interface of Zn$_x$Cd$_{1-x}$Se (x = 0.375) with Cd$_{0.4375}$Mg$_{0.5625}$S$_{0.4375}$Se$_{0.125}$Te$_{0.4375}$, coherently strained to (001)-oriented InP; HSE06+SOC; conduction-band offset (Cd$_{0.4375}$Mg$_{0.5625}$S$_{0.4375}$Se$_{0.125}$Te$_{0.4375}$ minus Zn$_{0.375}$Cd$_{0.625}$Se) 0.599 eV; calculated band gap of Zn$_{0.375}$Cd$_{0.625}$Se 1.62 eV; calculated band gap of Cd$_{0.4375}$Mg$_{0.5625}$S$_{0.4375}$Se$_{0.125}$Te$_{0.4375}$ 1.87 eV
interface of Si$_{1-x}$Ge$_x$ (x = 0.625) with Si, coherently strained to (001)-oriented Si; HSE06+SOC; conduction-band offset (Si minus Si$_{0.375}$Ge$_{0.625}$) -0.227 eV; valence-band offset (Si$_{0.375}$Ge$_{0.625}$ minus Si) 0.657 eV; calculated band gap of Si$_{0.375}$Ge$_{0.625}$ 0.693 eV; calculated band gap of Si 1.12 eV
In0.25Al0.5625Ga0.1875As/Al0.625Ga0.375As on GaAs(001); HSE06+SOC; conduction-band offset (Al$_{0.625}$Ga$_{0.375}$As minus In$_{0.25}$Al$_{0.5625}$Ga$_{0.1875}$As) 0.0395 eV; valence-band offset (In$_{0.25}$Al$_{0.5625}$Ga$_{0.1875}$As minus Al$_{0.625}$Ga$_{0.375}$As) 0.137 eV; calculated band gap of In$_{0.25}$Al$_{0.5625}$Ga$_{0.1875}$As 1.78 eV; calculated band gap of Al$_{0.625}$Ga$_{0.375}$As 1.95 eV
interface of Si with Si$_{1-x}$Ge$_x$ (x = 0.5625), coherently strained to (001)-oriented Si; HSE06+SOC; conduction-band offset (Si$_{0.4375}$Ge$_{0.5625}$ minus Si) 0.196 eV; valence-band offset (Si minus Si$_{0.4375}$Ge$_{0.5625}$) -0.586 eV; calculated band gap of Si 1.12 eV; calculated band gap of Si$_{0.4375}$Ge$_{0.5625}$ 0.733 eV
interface of In$_x$Ga$_{1-x}$As (x = 0.0625) with Al$_{0.4375}$Ga$_{0.5625}$As$_{0.75}$Sb$_{0.25}$, coherently strained to (001)-oriented GaAs; HSE06+SOC; conduction-band offset (Al$_{0.4375}$Ga$_{0.5625}$As$_{0.75}$Sb$_{0.25}$ minus In$_{0.0625}$Ga$_{0.9375}$As) 0.408 eV; valence-band offset (In$_{0.0625}$Ga$_{0.9375}$As minus Al$_{0.4375}$Ga$_{0.5625}$As$_{0.75}$Sb$_{0.25}$) -0.146 eV; calculated band gap of In$_{0.0625}$Ga$_{0.9375}$As 1.19 eV; calculated band gap of Al$_{0.4375}$Ga$_{0.5625}$As$_{0.75}$Sb$_{0.25}$ 1.45 eV
interface of β-AlGaO$_3$ with β-(Al$_x$Ga$_{1-x}$)$_2$O$_3$ (x = 0.25), coherently strained to (010)-oriented β-Al$_{0.5}$Ga$_{1.5}$O$_3$; a dielectric-dependent hybrid+SOC; conduction-band offset (β-Al$_{0.5}$Ga$_{1.5}$O$_3$ minus β-AlGaO$_3$) -0.616 eV; calculated band gap of β-AlGaO$_3$ 6.26 eV; calculated band gap of β-Al$_{0.5}$Ga$_{1.5}$O$_3$ 5.58 eV
interface of In$_{0.1875}$Ga$_{0.8125}$As$_{0.75}$Sb$_{0.25}$ with In$_{0.1875}$Al$_{0.3125}$Ga$_{0.5}$As$_{0.75}$Sb$_{0.25}$, coherently strained to (001)-oriented GaAs; HSE06+SOC; conduction-band offset (In$_{0.1875}$Al$_{0.3125}$Ga$_{0.5}$As$_{0.75}$Sb$_{0.25}$ minus In$_{0.1875}$Ga$_{0.8125}$As$_{0.75}$Sb$_{0.25}$) 0.298 eV; valence-band offset (In$_{0.1875}$Ga$_{0.8125}$As$_{0.75}$Sb$_{0.25}$ minus In$_{0.1875}$Al$_{0.3125}$Ga$_{0.5}$As$_{0.75}$Sb$_{0.25}$) 0.0996 eV; calculated band gap of In$_{0.1875}$Ga$_{0.8125}$As$_{0.75}$Sb$_{0.25}$ 0.726 eV; calculated band gap of In$_{0.1875}$Al$_{0.3125}$Ga$_{0.5}$As$_{0.75}$Sb$_{0.25}$ 1.12 eV
interface of MgSe with MgSe$_{1-x}$Te$_x$ (x = 0.25), coherently strained to (001)-oriented InP; HSE06+SOC; conduction-band offset (MgSe$_{0.75}$Te$_{0.25}$ minus MgSe) 0.0641 eV; valence-band offset (MgSe minus MgSe$_{0.75}$Te$_{0.25}$) -0.752 eV; calculated band gap of MgSe 3.52 eV; calculated band gap of MgSe$_{0.75}$Te$_{0.25}$ 2.84 eV